Calculated properties

Task: estimate the r2SCAN+rVV10 result for the reaction SiH2Cl2(g) → SiHCl2* + H* (dissociative adsorption) at the two atoms of one dimer (bare Si and bare Si) on bare silicon (001) wafer surface, 2×1 reconstructed (2.36 nm² cell) (remark: not checked against measurements).
Answer: energy of adsorption before reaction, with negative values for bound states -0.49 eV

Task: estimate the HSE06-D3(BJ)//r2SCAN+rVV10 result for the etch step (*Ge)2(*GeH)Ge(CH3) + H2O(g) → (*Ge)2Ge(CH3)(OH) + *GeH2 (H2O breaking the Ge-Ge dimer bond) on hydrogen-passivated Ge(100)-2×1 surface with one hydrogen atom on each dimer atom (1.28 nm² cell) (remark: not checked against measurements).
Answer: energy change on adsorption of the intact reactant (negative if bound) -0.19 eV and E_rxn (product minus isolated reactants) 0.17 eV

Task: estimate the r2SCAN+rVV10 result for the reaction O-SiMe2(OMe)* + O3 → O-SiMe(OMe)(OOOMe)* (oxidant's insertion; following O-H* + SiMe2(OMe)2 → O-SiMe2(OMe)* + MeOH; the grafted Si is bonded to one O of the surface) on hydroxylated (101) surface of α-cristobalite SiO2, 4.9 OH nm⁻², all single silanols (1.63 nm² cell) (remark: not checked against measurements).
Answer: energy of adsorption before reaction, with negative values for bound states -0.34 eV and energy change on going from the separated reactants to the product -3.06 eV

Task: estimate the rev-vdW-DF2//r2SCAN+rVV10 result for the reaction Ta-N-H* + Ti(NMe2)4 → Ta-N-Ti(NMe2)3* + HNMe2 (next cycle's ligand exchange; following N-H* + TaCl5 → N-TaCl4* + HCl and then N-TaCl4* + NH3 → N-TaCl3(NH2)* + HCl and then N-TaCl3(NH2)* + NH3 → N-TaCl2(NH2)2* + HCl and then N-TaCl2(NH2)2* + NH3 → N-TaCl(NH2)3* + HCl and then N-TaCl(NH2)3* + NH3 → N-Ta(NH2)4* + HCl; the grafted Ta is bonded to one NH of the surface) on (0001)-oriented beta-Si3N4 with surface concentrations of 6.0 NH2/nm2 and 6.0 NH/nm2 (1.50 nm² cell) (remark: not checked against measurements).
Answer: energy change on reactant adsorption (adsorbed minus separated) -0.69 eV and net energy change from isolated reactants to isolated products at the most favorable site examined -0.54 eV